Formula  Case  Functional  Remark  Transition level (+1/−1) below Ec [eV]
O-site F dopant in low-density a-InGaZnO4 (5.24 g/cc)  in place of an O atom that was bonded to two Zn (2.02, 2.04 Å) and two In (2.22, 2.23 Å)  DD-PBE0  a learned potential made the glass; not checked against measurements; one site in one model  -0.03